We ran ωB97M-V/SMD//B3LYP-D4 on transition state 2 of the SiF3-OSi(OH)3 + OH⁻ reaction in aqueous solution (Si–O scission, cluster model of SiO2) (3 further explicit waters, etchant at 1 mol/L, associative path; at this point: Si-O forms) and found that its Si-O Wiberg bond order (bond to the leaving group) is 0.61, its intrinsic atomic orbital charge on the central Si is 1.99 e, its intrinsic atomic orbital charge on the leaving O is -1.04 e and its Si-O Wiberg bond order (forming bond) is 0.09.
We ran r2SCAN+rVV10 on the reaction C4H9S* + H2O → BuSH + OH* at a full inhibitor layer of butanethiol (bound by BuSH → C4H9S* + ½ H2; 5.7 per nm²) on bare Ru(0001) (1.57 nm² cell) (remark: this method missed its lab check on layers' densities and losses; a higher saddle may lie on the way) and found that its activation barrier (from the adsorbed state) is 1.15 eV and its transition-state energy (relative to the separated reactants) is 0.91 eV.
When O-bound H⁺ at the 180° (21-30) DW in wz-ZnO (IDB* model, kink interval 2½ cells, step mechanism: kink motion, charge: +1, wall area per defect: 89 Å²) is calculated with LDA on r2SCAN+rVV10 geometries (remark: not checked against measurements; the defect partly reverses its neighbours; uncorrected for its images' field, which can attract the wall), the binding energy to the wall (positive if they attract) is 0.390 eV and the size of its energy difference between the two domains is 0.000 eV.
When a Mo atom (bonded to 6 C, and to 2 Co of the surface) of intact adsorbed Mo(CO)6 on pristine cobalt (0001) substrate (adsorption density 1.19 nm⁻²) is calculated with r2SCAN on r2SCAN+rVV10 geometries (remark: at best metastable, as a reacted form is lower), the Bader charge of Mo (ground state) is 1.29 e, the Bader charge of Mo (with the core hole, counting its charge) is 0.94 e and the adsorbate's gain of Bader electrons with the core hole (which overstates the charge transfer) is 0.97.
When BaPtSi in P2_13, #198 (r2SCAN-relaxed structure) is calculated with r2SCAN + Boltzmann transport with a constant relaxation time (remark: this method missed its lab check on Hall coefficients for a constant mean free path), the ordinary weak-field Hall coefficient at 295 K (negative if electron-like) is 12.8 ×10⁻¹⁰ m³/C.
We ran PBEsol + Landauer transport on N at the Σ3 (112)[1-10] symmetric tilt grain boundary in fcc Rh (interstitial, 1.41 solute atoms per nm²) (remark: the same calculation in r2SCAN missed its lab check on pure metals' clean boundaries; may not be converged) and found that its specific resistance added to the clean boundary's is -0.013 fΩ m², its specific resistance is 0.372 fΩ m², its mean electron reflection probability is 46.1 % and its Landauer conductance per area is 1.238 ×10¹⁵ S/m².
When a surface Ir atom (bonded to 9 Ir, and to Mo of the adsorbate; 0.2 Å above the adsorbate-free surface's top heavy atom) beside intact adsorbed MoF6 on bare Ir(111) (coverage 0.98 per nm²) is calculated with RPBE ΔSCF on r2SCAN+rVV10 geometries (remark: its lab check passed, but had no case like this; partly dissociated, with a bond stretched by over 18%), the core-level Ir 4f7/2 binding energy (from the Fermi level, calibrated to one measured line) is 60.64 eV and the core-level Ir 4f7/2 binding-energy shift (relative to the substrate's own line) is -0.17 eV.
When a dangling bond on an As atom back-bonded to two Ga atoms close to the As-terminated GaAs(001)/Al2O3 interface (0.7 Å into the GaAs from interface 1, the upper As-terminated (001) face of GaAs against Al2O3, total charge 0, reaction: As• + H2 → As-H + H) is calculated with LC-ωPBE + transition-state theory with a kT/h prefactor (remark: one path at one site in one model; a route with other bond changes is lower; the released atom ends up bonded, not free; not checked against measurements), the log10 of the zero-point-corrected forward rate per second (at 125 °C) is 6.3 and the log10 of the zero-point-corrected forward rate per second (at 400 °C) is 9.2.
When an In atom (bonded to 6 O; 2.78 Å from the defect) at interstitial H (charge +1; as a hydroxyl; nearest metals Zn at 2.3 Å, Zn at 2.6 Å, Zn at 2.7 Å, In at 2.8 Å and In at 2.8 Å) in amorphous In-Ga-Zn oxide (In:Ga:Zn = 4:2:3) is calculated with r2SCAN (remark: not checked against measurements; a learned potential made the glass; without the cell's charged background, about 0.2 eV higher per unit of positive charge; with the core hole its sign may differ), the initial-state In 1s binding-energy shift (relative to its element's mean in the defect-free film) is 0.21 eV and the initial-state In 1s binding-energy shift (relative to the same atom without the defect) is 0.38 eV.
When the gas-phase ligand-exchange reaction ScBr3 + AlH(CH3)2 → ScHBr2 + Al(CH3)2Br is calculated with collision-limit rate theory on ωB97M-V//ωB97X-D3(BJ) (remark: not checked against measurements; no saddle was found, and the real rate may be far lower; the pair may be trapped as a complex), the log10 of an upper bound on the rate constant in cm³ molecule⁻¹ s⁻¹ (100 °C, high-pressure limit) is -14.9, the log10 of an upper bound on the rate constant in cm³ molecule⁻¹ s⁻¹ (200 °C, high-pressure limit) is -13.5, the log10 of an upper bound on the rate constant in cm³ molecule⁻¹ s⁻¹ (300 °C, high-pressure limit) is -12.5 and the log10 of an upper bound on the rate constant in cm³ molecule⁻¹ s⁻¹ (400 °C, high-pressure limit) is -11.9.
We ran ωB97M-V//ωB97X-D3(BJ) on ReH3⁻(g) → ReH2⁻(g) + H(g) (remark: not checked against measurements; the ion may have a lower form) and found that its dissociation energy at 0 K is 2.54 eV.
When the Na-vacancy pair (NaZn–VO) in wurtzite zinc(II) oxide (charge +1, atom: Zn with 3 O at 1.88 to 1.89 Å, 2.5 Å from the defect) is calculated with PBEsol ΔSCF on r2SCAN geometries (remark: such values missed their lab check, which had only other elements), the core-level Zn 2p binding-energy shift (relative to the perfect crystal) is 1.32 eV.
We ran ωB97X-D3(BJ) on gaseous C2F5CH=CH2⁺ (doublet, cation of: 3,3,4,4,4-pentafluoro-1-butene) and found that its Hirshfeld charge on the CH2 group is 0.48 e, its Hirshfeld charge on the CH group is 0.28 e, its least positive Hirshfeld charge on one C atom that bears no H is 0.14 e, its most positive Hirshfeld charge on one C atom that bears no H is 0.23 e, its least positive Hirshfeld charge on one F atom is -0.03 e and its most positive Hirshfeld charge on one F atom is -0.01 e.
When the gas-phase dissociative ionization e⁻ + TiCp(OMe) → Ti(OMe)⁺ + Cp + 2 e⁻ is calculated with r2SCAN-D4//ωB97X-D3(BJ) (remark: not checked against measurements), the thermochemical threshold energy at 0 K is 10.50 eV.
When CuAu-type NbIr is calculated with RPBE (remark: not checked against measurements; the lattice has imaginary phonons at 295 K in one or more functionals), the Fermi surface area summed over both spins is 51.4 Å⁻², the mean Fermi velocity is 7.00 ×10⁵ m/s and the density of states at the Fermi level is 0.821 states/(eV atom).
We ran scalar-relativistic r2SCAN on an isolated pair of neutral Be and Rb atoms (lowest electronic state found) and found that its energy of the next electron configuration found above the lowest (0.1 Å apart) is 0.77 eV, its energy of the next electron configuration found above the lowest (0.2 Å apart) is 0.82 eV, its energy of the next electron configuration found above the lowest (0.25 Å apart) is 0.73 eV, its energy of the next electron configuration found above the lowest (0.3 Å apart) is 0.96 eV, its energy of the next electron configuration found above the lowest (0.7 Å apart) is 0.70 eV and its energy of the next electron configuration found above the lowest (0.8 Å apart) is 0.16 eV.
When randomly placed W vacancies in WSi2 in I4/mmm (3.2 per 100 lattice sites, or 10% of the W sites, atoms at rest, averaged over directions) is calculated with PBEsol + Kubo-Greenwood (remark: not checked against measurements; over 15% unsure, as the sampled cells differ; the extrapolation to zero broadening is over 20% unsure; the cells have too few levels near the Fermi level for a sure extrapolation; the true value may be far higher, owing to localization; the host has few or slow carriers, so it may be off severalfold), the residual resistivity is 358 μΩ cm and the residual resistivity per defect concentration is 110 μΩ cm per % of sites.
When the initial complex formed between IrH(CO)4 and SiH2 in the gas phase en route to the insertion product Ir(SiH3)(CO)4 (singlet state) is calculated with ωB97M-V//ωB97X-D3(BJ) (remark: not checked against measurements), the enthalpy at 298 K relative to the separated reactants is -59.4 kJ/mol.
When a free-standing slab model of the (110) surface of polar orthorhombic Pmn2_1 HfO2 containing 2 cation layers (pristine surface, indexed using lattice parameters 3.4, 5.1 and 3.8 Å) is calculated with r2SCAN+rVV10 (remark: the same calculation in HSE06 missed its lab check; the k-mesh can miss a band edge), the ionisation energy (from the bulk band edge, mean of both faces) is 7.21 eV.
When HF adspecies on the Al termination of RuAl(100) is calculated with rev-vdW-DF2 (remark: this method missed its lab check on binding energies; some starts fell apart, so it may be short-lived), the harmonic free energy of adsorption at 10 Pa (200 °C) is 0.63 eV, the harmonic free energy of adsorption at 10 Pa (300 °C) is 0.82 eV and the harmonic free energy of adsorption at 10 Pa (400 °C) is 1.01 eV.
When gaseous FeI(CO) (name: carbonyliodoiron) is calculated with ωB97X-D3(BJ), the Fe-I distance is 2.478 Å, the Fe-C distance is 1.842 Å and the C-Fe-I angle is 180 degrees.
When a neutral H atom interacting with a neutral V atom in vacuum (lowest-energy electronic solution found, head-on encounter, energy as ECM) is calculated with scalar-relativistic LDA (remark: not checked against measurements), the distance of closest approach (at 1 eV) is 1.086 Å, the distance of closest approach (at 3 eV) is 1.004 Å, the distance of closest approach (at 10 eV) is 0.836 Å, the distance of closest approach (at 30 eV) is 0.637 Å, the distance of closest approach (at 100 eV) is 0.4347 Å and the distance of closest approach (at 300 eV) is 0.2799 Å.
When the band of the O-H stretch of hydrogen-bonded OH bonded to two Al (one mode per cell) at the reacting site before the step O-H* + O-HfCl3* → (O)2HfCl2* + HCl (earlier: HfCl4 binds at O-H and loses Cl as HCl) on OH-terminated α-Al2O3(0001) with 15.3 bridging OH nm⁻² (slab model with a cell area of 1.4 nm²) is calculated with PBEsol (remark: such values missed their lab check in r2SCAN+rVV10), the harmonic wavenumber is 3418 cm-1.
We ran transition-state theory on optB88-vdW//r2SCAN+rVV10 on the reaction HfCp(NMe2)3 → Hf(C5H5)(NMe2)2* + NMe2* (HfCp(NMe2)3 = (cyclopentadienyl)tris(dimethylamido)hafnium) at a full inhibitor layer of HCOOH (bound by HCOOH → CHO2* + ½ H2; 6.7 per nm²), less one molecule per cell, on clean (111) surface of copper (1.48 nm² periodic slab, gas held at 10 Pa) (remark: not checked against measurements; the inhibitors move aside, over an unknown barrier; the product can fall back, so it assumes a further step that takes 1 s; with estimated vibrations) and found that its log10 of the net rate per site in s⁻¹, ignoring competing reactions (150 °C) is 3.4, its log10 of the net rate per site in s⁻¹, ignoring competing reactions (250 °C) is -0.4 and its log10 of the net rate per site in s⁻¹, ignoring competing reactions (350 °C) is -3.1.
We ran PBE0-D3(BJ) on gaseous ZnHI and found that its dipole moment is 1.24 D, its HOMO energy is -7.73 eV, its theoretical HOMO-LUMO gap is 6.91 eV, its zero-point energy is 18.6 kJ/mol, its standard entropy at 298 K is 264 J/(mol K) and its harmonic wavenumber of the strongest infrared band is 1992 cm-1.
When the reaction [C6H6N]* + Hf(NMe2)4 → NMe2* + [C6H6N]Hf(NMe2)3* (Hf(NMe2)4 = tetrakis(dimethylamido)hafnium) at a full inhibitor layer of aniline (bound by aniline + OH* → C6H6N* + H2O; 2.3 per nm²) on monoclinic ZrO2(-111), hydroxylated (4.5 bridging OH per nm²) (1.33 nm² periodic slab model) is calculated with HSE06-D3(BJ)//r2SCAN+rVV10 (remark: not checked against measurements; in the adsorbed product the ligand only bridges to the surface), the reaction energy (from the separated reactants to the adsorbed products) is -0.91 eV.
We ran r2SCAN-D4//ωB97X-D3(BJ) on the gas-phase dissociative electron attachment e⁻ + Mo(NtBu)(NH2) → Mo(NH2) + NtBu⁻ (remark: not checked against measurements; a structure keeps a stray imaginary mode) and found that its thermochemical threshold energy at 0 K is 4.28 eV.
We ran HSE06 on an N dangling bond (backed by two Ga and one Al) with O in place of the N near the interface of Al2O3 on Al0.25Ga0.75N(0001) (1.3 Å into the Al0.25Ga0.75N from interface 2, the N face, (000-1), of Al0.25Ga0.75N against Al2O3) (remark: one site in one model; not checked against measurements) and found that its passivation reaction energy (negative if exothermic) exchanging atoms with O2 molecules and N2 molecules (Fermi level at mid-gap of Al0.25Ga0.75N) is -4.30 eV.
We ran r2SCAN+rVV10 on planar-constrained hexagonal h-GaN with 16.7% of the cations replaced by B (pinned to the wurtzite polymorph's (0001) surface mesh, biaxial in-plane strain of -2%, cation disorder from a single Ga40B8N48 SQS) and found that its effective coordination number of Ga is 3.2, its mean bond length of Ga is 1.848 Å, its effective coordination number of B is 3.0, its mean bond length of B is 1.469 Å, its effective coordination number of N is 2.5 and its mean bond length of N is 1.697 Å.
When δ-AuSn in P63/mmc (r2SCAN structure) is calculated with PBEsol, the mean Fermi velocity is 12.0 ×10⁵ m/s.
When Ruddlesden-Popper Sr5Ti4O13 ((001) film clamped to the lattice of SrMoO3, space group Cmc21, the ideal Ruddlesden-Popper cell's axes a ≤ b, single domain at 0 K and fixed strain) is calculated with r2SCAN+rVV10 with PBEsol's Born charges and ε∞ (remark: this method missed its lab check; the cell is polar, so this may be a frozen ferroelectric's response), the permittivity between fields of ±1 MV/cm (normal to the film) is 35.9, the polarization induced by 1 MV/cm (normal to the film) is 3.09 μC/cm² and the energy density stored at 1 MV/cm (normal to the film) is 1.54 J/cm³.
When an unsupported (011) nanosheet comprising 12 cationic layers of orthorhombic Pca21-Hf0.5Zr0.5O2 (polar direction c, Hf/Zr/Hf/Zr plane sequence, per 37 Å² cell the positive face gains 1 F⁻ and the negative face has as many O replaced with F) is calculated with PBEsol on r2SCAN+rVV10 geometries (remark: not checked against measurements), the surface energy (mean of both faces, relative to the crystal and free HF and H2O at 0 K) is 0.90 J/m2, the energy relative to the bulk monoclinic (P21/c) phase and free HF and H2O at 0 K is 229.7 meV per cation, the energy of the crystal that it was cut from relative to the bulk monoclinic (P21/c) phase is 55.2 meV per cation and the vacuum level at the polarization's positive face minus that at its negative face is 2.02 eV.